HSE06 gives the N_i–Ge_Ga complex in wurtzite gallium nitride (charge +1, spin 1/2, about C1 symmetry, nucleus: N with 1 N at 1.33 Å and 2 Ga at 1.89 to 1.90 Å, part of the defect and with the most spin) a principal component of A(¹⁴N) with the smallest absolute value of -6.30 MHz, a ¹⁴N HFC principal value Aii (second largest in magnitude) of -7.57 MHz, an A(¹⁴N) principal value (largest in magnitude) of 77.7 MHz and a core polarisation term of the ¹⁴N isotropic HFCC of -28.0 MHz.